Calculated properties

Calculations on GeSi2O6 [C222] (+1.6% biaxial strain in the (001) plane, other dimensions held) with PBEsol yield a strain energy of 5.246 meV/atom and a ⟨σ∥⟩ (tension positive) of 3.740 GPa.
With r2SCAN, we obtain for ScCuP2Se6 [P-31c] a calculated minimum direct band gap of 1.075 eV.
With MACE-MPA-0 (machine-learned potential), we obtain for NiMo7 intermetallic [No. 123] a wavenumber of the lowest-lying optical phonon at the Brillouin zone centre (negative if imaginary) of 90.49 cm⁻¹.
With LDA, we obtain for Sr3Tl [P4/mmm] (remark: doubtful: it relaxed to a cell whose proportions differ from the given one's by over 8%) an average volume per atom of 39 Å³ per atom.